First-principles data

## amorphous SiO2 surface model (OH coverage = 4.1 nm⁻²), band of the rock of CH3 bonded to O (mixed with the O-C stretch of CH3 bonded to O; 5 modes per cell) at the reacting site after the step O-H* + O-Hf(OMe)3* → (O)2Hf(OMe)2* + MeOH (earlier: Hf(OMe)4 monomer binds at O-H and loses OMe as MeOH), 1.5 nm² surface cell
DFT-PBEsol results
remark: such values missed their lab check in r2SCAN+rVV10; one small patch, and a learned potential made the glass; the product may have lower forms
mean harmonic wavenumber weighted by IR intensity: 1153 cm-1